DFT results

crystal  method  remark  reaction energy with each species adsorbed separately [eV]
decomposition of surface-bound BH₂Cl to surface-bound BH₂ and chlorine adatom on Mo(110)  RPBE//rev-vdW-DF2  not checked against measurements  -0.82